First-principles data

compound & symmetry & method & result \\
\hline
Ca2Bi2O7 & #74 & r2SCAN shifted to the HSE06 gap & n(0) 2.13; high-frequency dielectric constant ε∞ 4.55; RI at 589 nm 2.33; long-wavelength Δn 0.013; birefringence at 589 nm 0.082; photon energy at which the direct absorption coefficient reaches 1 μm⁻¹ 2.15 eV \\
FrGeAt3 & #160 & r2SCAN shifted to the HSE06 gap+SOC & n(0) 3.30; high-frequency dielectric constant ε∞ 10.9; RI at 589 nm 2.88; long-wavelength Δn 0.034; birefringence at 589 nm 0.207; photon energy at which the direct absorption coefficient reaches 1 μm⁻¹ 0.52 eV \\
La(SeO4)Cl & #12 & r2SCAN shifted to the HSE06 gap & n(0) 1.77; high-frequency dielectric constant ε∞ 3.12; RI at 589 nm 1.79; long-wavelength Δn 0.108; birefringence at 589 nm 0.117; Abbe coefficient 43 \\
C12H12Cl2GaN & #4 & r2SCAN+rVV10 shifted to the HSE06 gap & n(0) 1.80; high-frequency dielectric constant ε∞ 3.23; RI at 589 nm 1.85; long-wavelength Δn 0.097; birefringence at 589 nm 0.112; Abbe coefficient 18 \\
HfV2F8 & #12 & r2SCAN+U shifted to the HSE06 gap & n(0) 1.56; high-frequency dielectric constant ε∞ 2.44; RI at 589 nm 1.58; long-wavelength Δn 0.047; birefringence at 589 nm 0.054; Abbe coefficient 39 \\
KAg2ZrF8 & P-1 & r2SCAN shifted to the HSE06 gap & n(0) 1.90; high-frequency dielectric constant ε∞ 3.63; RI at 589 nm 1.39; long-wavelength Δn 0.885; birefringence at 589 nm 0.720; photon energy at which the direct absorption coefficient reaches 1 μm⁻¹ 1.23 eV \\
Sr2CaPbBr8 & #10 & r2SCAN+rVV10 shifted to the HSE06 gap & n(0) 1.85; high-frequency dielectric constant ε∞ 3.42; RI at 589 nm 1.90; long-wavelength Δn 0.053; birefringence at 589 nm 0.060; Abbe coefficient 24 \\
C13H13FO4S & #2 & r2SCAN+rVV10 shifted to the HSE06 gap & n(0) 1.71; high-frequency dielectric constant ε∞ 2.93; RI at 589 nm 1.75; long-wavelength Δn 0.251; birefringence at 589 nm 0.289; Abbe coefficient 26 \\
KAsO3 & P212121 & r2SCAN shifted to the HSE06 gap & n(0) 1.59; high-frequency dielectric constant ε∞ 2.54; RI at 589 nm 1.61; long-wavelength Δn 0.067; birefringence at 589 nm 0.069; Abbe coefficient 49 \\
Ce3As2N2 & C2/m & r2SCAN shifted to the HSE06 gap & n(0) 4.34; high-frequency dielectric constant ε∞ 18.8; RI at 589 nm 3.62; long-wavelength Δn 0.624; birefringence at 589 nm 0.401; photon energy at which the direct absorption coefficient reaches 1 μm⁻¹ 0.93 eV \\
BePH3 & C2 & r2SCAN+rVV10 shifted to the HSE06 gap & n(0) 1.81; high-frequency dielectric constant ε∞ 3.28; RI at 589 nm 1.86; long-wavelength Δn 0.138; birefringence at 589 nm 0.160; Abbe coefficient 26 \\
LiSeH & #40 & r2SCAN shifted to the HSE06 gap & n(0) 1.83; high-frequency dielectric constant ε∞ 3.36; RI at 589 nm 1.88; long-wavelength Δn 0.050; birefringence at 589 nm 0.047; Abbe coefficient 26 \\
K4LiPu3O12 & #229 & r2SCAN shifted to the HSE06 gap & n(0) 2.13; high-frequency dielectric constant ε∞ 4.55; RI at 589 nm 2.30; photon energy at which the direct absorption coefficient reaches 1 μm⁻¹ 2.59 eV; calculated onset–gap separation (E_onset − E_gap) 0.32 eV; photon energy at which the direct absorption coefficient reaches 10 μm⁻¹ 2.86 eV \\
SrTe3O8 & #84 & r2SCAN shifted to the HSE06 gap & n(0) 2.14; high-frequency dielectric constant ε∞ 4.58; RI at 589 nm 2.21; long-wavelength Δn 0.187; birefringence at 589 nm 0.229; Abbe coefficient 21 \\
CsTc(O2)2NCl & #19 & r2SCAN shifted to the HSE06 gap & n(0) 1.83; high-frequency dielectric constant ε∞ 3.36; RI at 589 nm 1.88; long-wavelength Δn 0.021; birefringence at 589 nm 0.026; Abbe coefficient 26 \\
Cs2LiBiF6 & #225 & r2SCAN shifted to the HSE06 gap+SOC & n(0) 1.65; high-frequency dielectric constant ε∞ 2.73; RI at 589 nm 1.68; Abbe coefficient 40; photon energy at which the direct absorption coefficient reaches 1 μm⁻¹ 5.52 eV; calculated onset–gap separation (E_onset − E_gap) 0.55 eV \\